Q: What does RPBE give for Co substituting for Ni at the Σ3 (111)[1-10] symmetric tilt grain boundary in NiAl with the CsCl structure (one solute atom per 0.57 nm²) (remark: not checked against measurements)?
A: The minimum segregation energy over all sites, relative to a substitutional site in bulk NiAl (negative if bound) is -0.04 eV.